Mg on B's site next to interstitial H in BN in F-43m (charge +1, spin 1/2, about Cs symmetry) was studied in DFT-HSE06 (remark: probably depends on the cell's size), where its net spin on all the B atoms equals -0.02 electrons, its net spin on all the H atoms equals 0.00 electrons, its net spin on all the Mg atoms equals 0.02 electrons and its net spin on all the N atoms equals 1.00 electrons.